Calculated properties

HISS predicts that C on N's site with added H near the interface of Si3N4 on the polar faces of GaN (6.0 Å from the Si₃N₄/N-face GaN(000-1) interface (interface 2), on the GaN side) (remark: one site in one model; not checked against measurements) has a passivation reaction energy (negative if exothermic) exchanging atoms with H2 molecules (Fermi level at mid-gap of GaN) of -0.25 eV.

DFT (r2SCAN) gives the V_O + 2H defect close to the Al₂O₃/GaN(0001) interface (a-Al₂O₃/GaN(0001) Ga-face, interface 1, 1.1 Å into the a-Al₂O₃) (remark: one site in one model; includes a wider rearrangement of the stack; a lower structure may be missing; not checked against measurements) a passivation reaction energy (negative if exothermic) exchanging atoms with H2 molecules (Fermi level at mid-gap of GaN) of -0.45 eV.

hybrid DFT (HSE06) gives an O vacancy with added H near the interface of amorphous HfO2 on amorphous Al2O3 (5.0 Å into the amorphous Al2O3 from interface 1) (remark: one site in one model; the defect moves or rebonds away from this site; an unsure charge correction; a lower structure may be missing; the passivant doesn't stay bonded at the defect; includes a wider rearrangement of the stack; its depth differs with its charge; not checked against measurements) a passivation reaction energy (negative if exothermic) exchanging atoms with H2 molecules (Fermi level at mid-gap of amorphous HfO2) of -0.24 eV.

DFT (r2SCAN) predicts that N on O's site with added H near the interface of amorphous HfO2 on amorphous In3GaZn2O8 (2.6 Å into the amorphous In3GaZn2O8 from interface 1) (remark: one site in one model; includes a wider rearrangement of the stack; its depth differs with its charge; the passivant doesn't stay bonded at the defect; a nearby site is lower; a lower state of another sort isn't counted; not checked against measurements) has a passivation reaction energy (negative if exothermic) exchanging atoms with H2 molecules (Fermi level at mid-gap of amorphous In3GaZn2O8) of -1.00 eV.

hybrid DFT (HSE06) predicts that an N vacancy decorated with 2 H atoms in the interfacial region of Si₃N₄ on Si(001) (distance from interface 1 into the amorphous Si₃N₄: 3.7 Å) (remark: one site in one model; the passivant doesn't stay bonded at the defect; not checked against measurements) has a passivation reaction energy (negative if exothermic) exchanging atoms with H2 molecules (Fermi level at mid-gap of Si) of -0.70 eV.

hybrid DFT (HSE06) gives N substituting for Si, plus added H, near the SiO₂/Si(001) interface in structural model 2 (at a depth of 8.3 Å in the Si from interface 1) (remark: one site in one model; the passivant doesn't stay bonded at the defect; not checked against measurements) a passivation reaction energy (negative if exothermic) exchanging atoms with H2 molecules (Fermi level at mid-gap of Si) of -0.69 eV.

hybrid DFT (HSE06) predicts that nitrogen substituting for carbon with added hydrogen close to the interface of SiO₂ with the (0001) and (000-1) faces of 4H-SiC (interface 1 (SiO₂ on the silicon face, (0001), of 4H-SiC), 3.9 Å into the 4H-SiC) (remark: one site in one model; the passivant doesn't stay bonded at the defect; not checked against measurements) has a passivation reaction energy (negative if exothermic) exchanging atoms with H2 molecules (Fermi level at mid-gap of 4H-SiC) of 1.65 eV.

HISS predicts that Si on Ga's site with added H near the interface of pseudomorphic Al0.25Ga0.75N on GaN(0001) (4.2 Å into the Al0.25Ga0.75N from interface 1, the Ga face, (0001), of GaN against Al0.25Ga0.75N) (remark: one site in one model; the passivant doesn't stay bonded at the defect; its depth differs with its charge; not checked against measurements) has a passivation reaction energy (negative if exothermic) exchanging atoms with H2 molecules (Fermi level at mid-gap of GaN) of 1.01 eV.

hybrid DFT (HSE06) gives an N vacancy near the Si₂N₂O-on-Si(001) interface after H addition to the defect (at a depth of 0.2 Å in the Si from interface 1) (remark: one site in one model; the defect moves or rebonds away from this site; includes a wider rearrangement of the stack; not checked against measurements) a passivation reaction energy (negative if exothermic) exchanging atoms with H2 molecules (Fermi level at mid-gap of Si) of -0.74 eV.

hybrid DFT (HSE06) predicts that carbon on the oxygen site with added hydrogen near the interface of a-SiO₂ on a-InGaZnO₄ (distance from interface 2 into the amorphous InGaZnO₄: 2.2 Å) (remark: one site in one model; includes a wider rearrangement of the stack; an unsure charge correction; the passivant doesn't stay bonded at the defect; not checked against measurements) has a passivation reaction energy (negative if exothermic) exchanging atoms with H2 molecules (Fermi level at mid-gap of amorphous InGaZnO4) of -1.50 eV.

DFT (r2SCAN) gives a Ga vacancy with added 3 H near the interface of SiO2 on the polar faces of GaN (3.3 Å into the GaN from interface 1, the Ga face, (0001), of GaN against SiO2) (remark: one site in one model; not checked against measurements) a passivation reaction energy (negative if exothermic) exchanging atoms with H2 molecules (Fermi level at mid-gap of GaN) of -6.23 eV.

hybrid DFT (HSE06) predicts that a •N≡Ga2Al dangling bond with an added H, near the interface of Si₃N₄ on polar-face Al₀.₂₅Ga₀.₇₅N (1.1 Å from the Si₃N₄/N-face Al₀.₂₅Ga₀.₇₅N(000-1) interface (interface 2), on the Al₀.₂₅Ga₀.₇₅N side) (remark: one site in one model; a lower structure may be missing; not checked against measurements) has a passivation reaction energy (negative if exothermic) exchanging atoms with H2 molecules (Fermi level at mid-gap of Al0.25Ga0.75N) of -2.27 eV.

HISS predicts that the O-centered Hf₂O dangling bond near the monolayer MoS₂–amorphous HfO₂ interface after H addition (distance from interface 1 into the amorphous HfO₂: 1.2 Å) (remark: one site in one model; a lower structure may be missing; not checked against measurements) has a passivation reaction energy (negative if exothermic) exchanging atoms with H2 molecules (Fermi level at mid-gap of monolayer MoS2) of -2.38 eV.

HISS gives an In dangling bond (backed by two As and one O) with added H near the interface of Al2O3 on In-terminated InAs(001) (0.5 Å into the InAs from interface 2, the lower cation-terminated (001) face of InAs against Al2O3) (remark: one site in one model; a nearby site is lower; a lower state of another sort isn't counted; a lower structure may be missing; not checked against measurements) a passivation reaction energy (negative if exothermic) exchanging atoms with H2 molecules (Fermi level at mid-gap of InAs) of 0.57 eV.

HISS gives oxygen-vacancy–hydrogen complex near the interface of an amorphous HfO₂ film on amorphous SiO₂ (distance from interface 1 into the amorphous HfO₂: 2.7 Å) (remark: one site in one model; includes a wider rearrangement of the stack; a lower structure may be missing; the passivant doesn't stay bonded at the defect; a nearby site is lower; a lower state of another sort isn't counted; not checked against measurements) a passivation reaction energy (negative if exothermic) exchanging atoms with H2 molecules (Fermi level at mid-gap of amorphous HfO2) of -0.07 eV.

DFT (r2SCAN) predicts that an N vacancy with added H near the interface of HfO2 on GaN(0001) (1.5 Å into the GaN from interface 1, the Ga face, (0001), of GaN against HfO2) (remark: one site in one model; the defect moves or rebonds away from this site; includes a wider rearrangement of the stack; the passivant doesn't stay bonded at the defect; its depth differs with its charge; not checked against measurements) has a passivation reaction energy (negative if exothermic) exchanging atoms with H2 molecules (Fermi level at mid-gap of GaN) of -0.64 eV.

HISS gives nitrogen on the oxygen site with added hydrogen near the interface of a-Al₂O₃ on a-In₃GaZn₂O₈ (distance from interface 1 into the amorphous In₃GaZn₂O₈: 0.1 Å) (remark: one site in one model; includes a wider rearrangement of the stack; an unsure charge correction; its depth differs with its charge; the passivant doesn't stay bonded at the defect; not checked against measurements) a passivation reaction energy (negative if exothermic) exchanging atoms with H2 molecules (Fermi level at mid-gap of amorphous In3GaZn2O8) of -1.46 eV.